We ran transition-state theory with Eckart tunneling on PW6B95-D3(BJ)//ωB97X-D3(BJ) on the gas-phase protolysis Si(CH3)3(N(CH3)2) + CH3CH2OH → Si(CH3)2(N(CH3)2)(OCH2CH3) + CH4 (remark: the same calculation in ωB97M-V missed its lab check on rates) and found that its base-10 logarithm of the limiting high-pressure rate constant k_∞ in cm³ molecule⁻¹ s⁻¹ at 100 °C is -40.3, its base-10 logarithm of the limiting high-pressure rate constant k_∞ in cm³ molecule⁻¹ s⁻¹ at 200 °C is -35.2, its base-10 logarithm of the limiting high-pressure rate constant k_∞ in cm³ molecule⁻¹ s⁻¹ at 300 °C is -31.8 and its base-10 logarithm of the limiting high-pressure rate constant k_∞ in cm³ molecule⁻¹ s⁻¹ at 400 °C is -29.3.

We ran transition-state theory with Eckart tunneling on r²SCAN-D4//ωB97X-D3(BJ) on the gas-phase ligand exchange Ti(N(CH3)2)3Cp + AlCl3 → Ti(N(CH3)2)2CpCl + Al(N(CH3)2)Cl2 (remark: not checked against measurements; in ωB97M-V at 300 °C it's limited by collisions, so only an upper bound; overstated, as the saddle lies below the reactants) and found that its base-10 logarithm of the limiting high-pressure rate constant k_∞ in cm³ molecule⁻¹ s⁻¹ at 100 °C is -9.6, its base-10 logarithm of the limiting high-pressure rate constant k_∞ in cm³ molecule⁻¹ s⁻¹ at 200 °C is -9.6, its base-10 logarithm of the limiting high-pressure rate constant k_∞ in cm³ molecule⁻¹ s⁻¹ at 300 °C is -9.5 and its base-10 logarithm of the limiting high-pressure rate constant k_∞ in cm³ molecule⁻¹ s⁻¹ at 400 °C is -9.5.

When the gas-phase ligand exchange SiH2I2 + Si(CH3)3(N(CH3)2) → SiHI2N(CH3)2 + SiH(CH3)3 is calculated with transition-state theory with Eckart tunneling on PBE0-D3(BJ)//ωB97X-D3(BJ) (remark: not checked against measurements), the base-10 logarithm of the limiting high-pressure rate constant k_∞ in cm³ molecule⁻¹ s⁻¹ at 100 °C is -28.5, the base-10 logarithm of the limiting high-pressure rate constant k_∞ in cm³ molecule⁻¹ s⁻¹ at 200 °C is -26.1, the base-10 logarithm of the limiting high-pressure rate constant k_∞ in cm³ molecule⁻¹ s⁻¹ at 300 °C is -24.5 and the base-10 logarithm of the limiting high-pressure rate constant k_∞ in cm³ molecule⁻¹ s⁻¹ at 400 °C is -23.3.

When the reaction of SiBr2(OH)2 with H2O to form SiBr(OH)3 and HBr in the gas phase is calculated with transition-state theory with Eckart tunneling on PBE0-D3(BJ)//ωB97X-D3(BJ) (remark: the same calculation in ωB97M-V missed its lab check on rates; part of the path wasn't followed, so the barrier may be higher), the base-10 logarithm of the limiting high-pressure rate constant k_∞ in cm³ molecule⁻¹ s⁻¹ at 100 °C is -21.4, the base-10 logarithm of the limiting high-pressure rate constant k_∞ in cm³ molecule⁻¹ s⁻¹ at 200 °C is -19.9, the base-10 logarithm of the limiting high-pressure rate constant k_∞ in cm³ molecule⁻¹ s⁻¹ at 300 °C is -18.9 and the base-10 logarithm of the limiting high-pressure rate constant k_∞ in cm³ molecule⁻¹ s⁻¹ at 400 °C is -18.2.

When the gas-phase ligand-exchange reaction In(CH3)3 + TiCl4 → In(CH3)2Cl + Ti(CH3)Cl3 is calculated with transition-state theory with Eckart tunneling on PBE0-D3(BJ)//ωB97X-D3(BJ) (remark: not checked against measurements; part of the path wasn't followed, so the barrier may be higher; overstated, as the saddle lies below the reactants), the base-10 logarithm of the limiting high-pressure rate constant k_∞ in cm³ molecule⁻¹ s⁻¹ at 100 °C is -16.1, the base-10 logarithm of the limiting high-pressure rate constant k_∞ in cm³ molecule⁻¹ s⁻¹ at 200 °C is -16.0, the base-10 logarithm of the limiting high-pressure rate constant k_∞ in cm³ molecule⁻¹ s⁻¹ at 300 °C is -15.8 and the base-10 logarithm of the limiting high-pressure rate constant k_∞ in cm³ molecule⁻¹ s⁻¹ at 400 °C is -15.7.

We ran transition-state theory with Eckart tunneling on PBE0-D3(BJ)//ωB97X-D3(BJ) on the gas-phase abstraction NbH3Cp2 + NH2 → NbH2Cp2 + NH3 (remark: not checked against measurements; overstated, as the saddle lies below the reactants) and found that its base-10 logarithm of the limiting high-pressure rate constant k_∞ in cm³ molecule⁻¹ s⁻¹ at 100 °C is -10.7, its base-10 logarithm of the limiting high-pressure rate constant k_∞ in cm³ molecule⁻¹ s⁻¹ at 200 °C is -11.1, its base-10 logarithm of the limiting high-pressure rate constant k_∞ in cm³ molecule⁻¹ s⁻¹ at 300 °C is -11.3 and its base-10 logarithm of the limiting high-pressure rate constant k_∞ in cm³ molecule⁻¹ s⁻¹ at 400 °C is -11.4.

When the gas-phase oxidative addition Cu(acac) + CH3CH2I → Cu(C2H5)(acac)I (acac: acetylacetonate) is calculated with transition-state theory with Eckart tunneling on ωB97M-V//ωB97X-D3(BJ) (remark: this method missed its lab check on rates; overstated, as the saddle lies below the reactants; may be far slower at low pressure; backside and radical paths weren't searched), the base-10 logarithm of the limiting high-pressure rate constant k_∞ in cm³ molecule⁻¹ s⁻¹ at 100 °C is -12.0, the base-10 logarithm of the limiting high-pressure rate constant k_∞ in cm³ molecule⁻¹ s⁻¹ at 200 °C is -12.6, the base-10 logarithm of the limiting high-pressure rate constant k_∞ in cm³ molecule⁻¹ s⁻¹ at 300 °C is -12.9 and the base-10 logarithm of the limiting high-pressure rate constant k_∞ in cm³ molecule⁻¹ s⁻¹ at 400 °C is -13.2.

We ran transition-state theory with Eckart tunneling on CCSD(T)//ωB97X-D3(BJ) on the gas-phase protolysis BI(CH3)2 + HI → BI2CH3 + CH4 (remark: the same calculation in ωB97M-V missed its lab check on rates; its basis overbinds saddles with such heavy atoms, so the barrier is probably too low) and found that its base-10 logarithm of the limiting high-pressure rate constant k_∞ in cm³ molecule⁻¹ s⁻¹ at 100 °C is -27.0, its base-10 logarithm of the limiting high-pressure rate constant k_∞ in cm³ molecule⁻¹ s⁻¹ at 200 °C is -24.2, its base-10 logarithm of the limiting high-pressure rate constant k_∞ in cm³ molecule⁻¹ s⁻¹ at 300 °C is -22.3 and its base-10 logarithm of the limiting high-pressure rate constant k_∞ in cm³ molecule⁻¹ s⁻¹ at 400 °C is -21.0.

When the protonolysis reaction ReCl5 + (CH3)2NNH2 → Re(CH3N(CH3)NH)Cl4 + HCl in the gas phase is calculated with transition-state theory with Eckart tunneling on PW6B95-D3(BJ)//ωB97X-D3(BJ) (remark: the same calculation in ωB97M-V missed its lab check on rates; overstated, as the saddle lies below the reactants; strong spin-orbit coupling is left out), the base-10 logarithm of the limiting high-pressure rate constant k_∞ in cm³ molecule⁻¹ s⁻¹ at 100 °C is -9.5, the base-10 logarithm of the limiting high-pressure rate constant k_∞ in cm³ molecule⁻¹ s⁻¹ at 200 °C is -9.8, the base-10 logarithm of the limiting high-pressure rate constant k_∞ in cm³ molecule⁻¹ s⁻¹ at 300 °C is -10.6 and the base-10 logarithm of the limiting high-pressure rate constant k_∞ in cm³ molecule⁻¹ s⁻¹ at 400 °C is -11.2.

We ran transition-state theory with Eckart tunneling on r²SCAN-D4//ωB97X-D3(BJ) on the reaction of Al(CH3)3 with PH3 to form Al(CH3)2(PH2) and CH4 in the gas phase (remark: the same calculation in ωB97M-V missed its lab check on rates) and found that its base-10 logarithm of the limiting high-pressure rate constant k_∞ in cm³ molecule⁻¹ s⁻¹ at 100 °C is -21.5, its base-10 logarithm of the limiting high-pressure rate constant k_∞ in cm³ molecule⁻¹ s⁻¹ at 200 °C is -19.8, its base-10 logarithm of the limiting high-pressure rate constant k_∞ in cm³ molecule⁻¹ s⁻¹ at 300 °C is -18.6 and its base-10 logarithm of the limiting high-pressure rate constant k_∞ in cm³ molecule⁻¹ s⁻¹ at 400 °C is -17.7.

We ran transition-state theory with Eckart tunneling on r²SCAN-D4//ωB97X-D3(BJ) on the gas-phase oxidative addition WCp2 + SiH2Cl2 → WH(SiHCl2)Cp2 (remark: the same calculation in ωB97M-V missed its lab check on rates; part of the path wasn't followed, so the barrier may be higher; needs a change of spin, so may be far slower; overstated, as the saddle lies below the reactants; may be far slower at low pressure; strong spin-orbit coupling is left out) and found that its log10 of the high-pressure-limit rate constant (cm³ molecule⁻¹ s⁻¹) for the triplet pathway at 100 °C is -14.0, its log10 of the high-pressure-limit rate constant (cm³ molecule⁻¹ s⁻¹) for the triplet pathway at 200 °C is -14.2, its log10 of the high-pressure-limit rate constant (cm³ molecule⁻¹ s⁻¹) for the triplet pathway at 300 °C is -14.3 and its log10 of the high-pressure-limit rate constant (cm³ molecule⁻¹ s⁻¹) for the triplet pathway at 400 °C is -14.3.

When the gas-phase ligand-exchange reaction SiH3OCH3 + AlH3 → SiH4 + AlH2(CH3O) is calculated with transition-state theory with Eckart tunneling on PBE0-D3(BJ)//ωB97X-D3(BJ) (remark: not checked against measurements; overstated, as the saddle lies below the reactants), the base-10 logarithm of the limiting high-pressure rate constant k_∞ in cm³ molecule⁻¹ s⁻¹ at 100 °C is -9.3, the base-10 logarithm of the limiting high-pressure rate constant k_∞ in cm³ molecule⁻¹ s⁻¹ at 200 °C is -9.3, the base-10 logarithm of the limiting high-pressure rate constant k_∞ in cm³ molecule⁻¹ s⁻¹ at 300 °C is -9.5 and the base-10 logarithm of the limiting high-pressure rate constant k_∞ in cm³ molecule⁻¹ s⁻¹ at 400 °C is -9.8.

When the gas-phase protolysis MgCp2 + CH3OH → Mg(CH3O)Cp + CpH is calculated with transition-state theory with Eckart tunneling on PBE0-D3(BJ)//ωB97X-D3(BJ) (remark: the same calculation in ωB97M-V missed its lab check on rates), the base-10 logarithm of the limiting high-pressure rate constant k_∞ in cm³ molecule⁻¹ s⁻¹ at 100 °C is -15.5, the base-10 logarithm of the limiting high-pressure rate constant k_∞ in cm³ molecule⁻¹ s⁻¹ at 200 °C is -15.0, the base-10 logarithm of the limiting high-pressure rate constant k_∞ in cm³ molecule⁻¹ s⁻¹ at 300 °C is -14.8 and the base-10 logarithm of the limiting high-pressure rate constant k_∞ in cm³ molecule⁻¹ s⁻¹ at 400 °C is -14.5.

When the gas-phase ligand-exchange reaction Ta(CH3)3Cl2 + GeH4 → TaH(CH3)3Cl + GeH3Cl is calculated with transition-state theory with Eckart tunneling on PBE0-D3(BJ)//ωB97X-D3(BJ) (remark: not checked against measurements), the base-10 logarithm of the limiting high-pressure rate constant k_∞ in cm³ molecule⁻¹ s⁻¹ at 100 °C is -31.3, the base-10 logarithm of the limiting high-pressure rate constant k_∞ in cm³ molecule⁻¹ s⁻¹ at 200 °C is -27.5, the base-10 logarithm of the limiting high-pressure rate constant k_∞ in cm³ molecule⁻¹ s⁻¹ at 300 °C is -25.0 and the base-10 logarithm of the limiting high-pressure rate constant k_∞ in cm³ molecule⁻¹ s⁻¹ at 400 °C is -23.2.

When the gas-phase ligand exchange SiBr4 + BCl3 → SiBr3Cl + BBrCl2 is calculated with transition-state theory with Eckart tunneling on CCSD(T)//ωB97X-D3(BJ) (remark: not checked against measurements; its basis overbinds saddles with such heavy atoms, so the barrier is probably too low), the base-10 logarithm of the limiting high-pressure rate constant k_∞ in cm³ molecule⁻¹ s⁻¹ at 100 °C is -35.3, the base-10 logarithm of the limiting high-pressure rate constant k_∞ in cm³ molecule⁻¹ s⁻¹ at 200 °C is -30.9, the base-10 logarithm of the limiting high-pressure rate constant k_∞ in cm³ molecule⁻¹ s⁻¹ at 300 °C is -28.0 and the base-10 logarithm of the limiting high-pressure rate constant k_∞ in cm³ molecule⁻¹ s⁻¹ at 400 °C is -25.9.

When the gas-phase ligand exchange Ti(N(CH3)2)2Cl2 + SiH2Cl2 → Ti(N(CH3)2)Cl3 + SiH2ClN(CH3)2 is calculated with transition-state theory with Eckart tunneling on PW6B95-D3(BJ)//ωB97X-D3(BJ) (remark: not checked against measurements; a lower saddle may exist), the base-10 logarithm of the limiting high-pressure rate constant k_∞ in cm³ molecule⁻¹ s⁻¹ at 100 °C is -18.9, the base-10 logarithm of the limiting high-pressure rate constant k_∞ in cm³ molecule⁻¹ s⁻¹ at 200 °C is -18.5, the base-10 logarithm of the limiting high-pressure rate constant k_∞ in cm³ molecule⁻¹ s⁻¹ at 300 °C is -18.2 and the base-10 logarithm of the limiting high-pressure rate constant k_∞ in cm³ molecule⁻¹ s⁻¹ at 400 °C is -17.9.

We ran transition-state theory with Eckart tunneling on PBE0-D3(BJ)//ωB97X-D3(BJ) on the gas-phase reaction MoH2Cp2 + HOSiH2OSiH2OH → MoH(OSiH2OSiH2OH)Cp2 + H2 (path: direct proton transfer from the second OH; second reactant: a molecular model of a pair of neighbouring silanols; surface modeled: silica) (remark: not checked against measurements) and found that its base-10 logarithm of the limiting high-pressure rate constant k_∞ in cm³ molecule⁻¹ s⁻¹ at 100 °C is -38.0, its base-10 logarithm of the limiting high-pressure rate constant k_∞ in cm³ molecule⁻¹ s⁻¹ at 200 °C is -33.4, its base-10 logarithm of the limiting high-pressure rate constant k_∞ in cm³ molecule⁻¹ s⁻¹ at 300 °C is -30.4 and its base-10 logarithm of the limiting high-pressure rate constant k_∞ in cm³ molecule⁻¹ s⁻¹ at 400 °C is -28.3.

We ran transition-state theory with Eckart tunneling on ωB97M-V//ωB97X-D3(BJ) on the gas-phase ligand exchange NbI5 + BCl3 → NbClI4 + BCl2I (remark: not checked against measurements) and found that its base-10 logarithm of the limiting high-pressure rate constant k_∞ in cm³ molecule⁻¹ s⁻¹ at 100 °C is -18.3, its base-10 logarithm of the limiting high-pressure rate constant k_∞ in cm³ molecule⁻¹ s⁻¹ at 200 °C is -17.6, its base-10 logarithm of the limiting high-pressure rate constant k_∞ in cm³ molecule⁻¹ s⁻¹ at 300 °C is -17.1 and its base-10 logarithm of the limiting high-pressure rate constant k_∞ in cm³ molecule⁻¹ s⁻¹ at 400 °C is -16.8.

When the reaction of Ga(CH3)(NH2)2 with NH3 to form Ga(NH2)3 and CH4 in the gas phase is calculated with transition-state theory with Eckart tunneling on CCSD(T)//ωB97X-D3(BJ) (remark: the same calculation in ωB97M-V missed its lab check on rates; its basis overbinds saddles with such heavy atoms, so the barrier is probably too low), the base-10 logarithm of the limiting high-pressure rate constant k_∞ in cm³ molecule⁻¹ s⁻¹ at 100 °C is -28.7, the base-10 logarithm of the limiting high-pressure rate constant k_∞ in cm³ molecule⁻¹ s⁻¹ at 200 °C is -25.7, the base-10 logarithm of the limiting high-pressure rate constant k_∞ in cm³ molecule⁻¹ s⁻¹ at 300 °C is -23.5 and the base-10 logarithm of the limiting high-pressure rate constant k_∞ in cm³ molecule⁻¹ s⁻¹ at 400 °C is -22.0.

We ran transition-state theory with Eckart tunneling on PW6B95-D3(BJ)//ωB97X-D3(BJ) on the gas-phase protolysis Pt(CH3O)(MeCp)(CH3)2 + CH3OH → Pt(CH3O)2(MeCp)(CH3) + CH4 (remark: the same calculation in ωB97M-V missed its lab check on rates; part of the path wasn't followed, so the barrier may be higher) and found that its base-10 logarithm of the limiting high-pressure rate constant k_∞ in cm³ molecule⁻¹ s⁻¹ at 100 °C is -37.7, its base-10 logarithm of the limiting high-pressure rate constant k_∞ in cm³ molecule⁻¹ s⁻¹ at 200 °C is -32.8, its base-10 logarithm of the limiting high-pressure rate constant k_∞ in cm³ molecule⁻¹ s⁻¹ at 300 °C is -29.6 and its base-10 logarithm of the limiting high-pressure rate constant k_∞ in cm³ molecule⁻¹ s⁻¹ at 400 °C is -27.3.

When the gas-phase ligand-exchange reaction Ga(CH3)3 + SiCl(CH3)3 → Ga(CH3)2Cl + Si(CH3)4 is calculated with transition-state theory with Eckart tunneling on PW6B95-D3(BJ)//ωB97X-D3(BJ) (remark: not checked against measurements), the base-10 logarithm of the limiting high-pressure rate constant k_∞ in cm³ molecule⁻¹ s⁻¹ at 100 °C is -32.9, the base-10 logarithm of the limiting high-pressure rate constant k_∞ in cm³ molecule⁻¹ s⁻¹ at 200 °C is -29.2, the base-10 logarithm of the limiting high-pressure rate constant k_∞ in cm³ molecule⁻¹ s⁻¹ at 300 °C is -26.8 and the base-10 logarithm of the limiting high-pressure rate constant k_∞ in cm³ molecule⁻¹ s⁻¹ at 400 °C is -25.0.

We ran transition-state theory with Eckart tunneling on ωB97M-V//ωB97X-D3(BJ) on the gas-phase protolysis Sc(Me-amd)3 + N2H4 → Sc(Me-amd)2(NH2NH) + HMe-amd (HMe-amd: N,N'-dimethylacetamidine, Me-amd: N,N'-dimethylacetamidinate) (remark: this method missed its lab check on rates; overstated, as the saddle lies below the reactants) and found that its base-10 logarithm of the limiting high-pressure rate constant k_∞ in cm³ molecule⁻¹ s⁻¹ at 100 °C is -14.9, its base-10 logarithm of the limiting high-pressure rate constant k_∞ in cm³ molecule⁻¹ s⁻¹ at 200 °C is -13.4, its base-10 logarithm of the limiting high-pressure rate constant k_∞ in cm³ molecule⁻¹ s⁻¹ at 300 °C is -13.5 and its base-10 logarithm of the limiting high-pressure rate constant k_∞ in cm³ molecule⁻¹ s⁻¹ at 400 °C is -13.7.

We ran transition-state theory with Eckart tunneling on r²SCAN-D4//ωB97X-D3(BJ) on the gas-phase silylation Ir(acac)(cod) + SiH2Cl2 → Ir(SiHCl2)(cod) + Hacac (Hacac: acetylacetone (enol), acac: acetylacetonate, cod: 1,5-cyclooctadiene) (remark: not checked against measurements) and found that its base-10 logarithm of the limiting high-pressure rate constant k_∞ in cm³ molecule⁻¹ s⁻¹ at 100 °C is -22.1, its base-10 logarithm of the limiting high-pressure rate constant k_∞ in cm³ molecule⁻¹ s⁻¹ at 200 °C is -19.1, its base-10 logarithm of the limiting high-pressure rate constant k_∞ in cm³ molecule⁻¹ s⁻¹ at 300 °C is -17.4 and its base-10 logarithm of the limiting high-pressure rate constant k_∞ in cm³ molecule⁻¹ s⁻¹ at 400 °C is -16.9.

When the gas-phase protolysis MoCl4 + H2O2 → Mo(OOH)Cl3 + HCl is calculated with transition-state theory with Eckart tunneling on PW6B95-D3(BJ)//ωB97X-D3(BJ) (remark: the same calculation in ωB97M-V missed its lab check on rates), the base-10 logarithm of the limiting high-pressure rate constant k_∞ in cm³ molecule⁻¹ s⁻¹ at 100 °C is -15.9, the base-10 logarithm of the limiting high-pressure rate constant k_∞ in cm³ molecule⁻¹ s⁻¹ at 200 °C is -15.5, the base-10 logarithm of the limiting high-pressure rate constant k_∞ in cm³ molecule⁻¹ s⁻¹ at 300 °C is -15.2 and the base-10 logarithm of the limiting high-pressure rate constant k_∞ in cm³ molecule⁻¹ s⁻¹ at 400 °C is -14.9.